Q: What does HSE06 on r2SCAN geometries give for a Zn atom (bonded to 4 O; 3.45 Å from the defect) at interstitial H (charge -1; as a hydroxyl; nearest metals Ga at 2.6 Å, Zn at 2.6 Å, Zn at 2.7 Å, In at 3.0 Å and Ga at 3.2 Å) in amorphous-phase InGaZnO4 (remark: such values missed their lab check; a learned potential made the glass; it may ionize in a larger cell; metals trap two of the electrons, and in HSE06 such forms are almost never as stable as charge +1; includes a lasting rearrangement of the glass)?
A: The ⁶⁷Zn quadrupole coupling constant (C_Q) is 20.4 MHz.

Q: What does r2SCAN give for Sc/F co-substituted polar orthorhombic ZrO2, Sc at 3.12% of the cation sublattice and F at 1.56% of the anion sublattice (fully relaxed Zr31ScO63F supercell, one special quasi-random structure) (remark: not checked against measurements)?
A: The cell length a is 5.284 angstrom, the b is 5.070 angstrom and the cell length c is 5.099 angstrom.

Task: estimate the ωB97X-D3(BJ) result for gaseous BH2(NMe2) (name: (dimethylamino)borane).
Answer: r(B-H) (center to ligand) 1.199 angstrom, r(B-N) 1.388 angstrom, H–B–H angle 122 deg and θ(H–B–N) 119 deg

Q: What does rev-vdW-DF2 give for the Al(CH3)Cl2 adsorbate on W(110) (remark: this method missed its lab check; some starts fell apart, so it may be short-lived)?
A: The E_ad (negative = bound) is -2.38 eV and the ΔE_form (ref. Al(s), CH4(g), HCl(g), H2(g)) is -3.92 eV.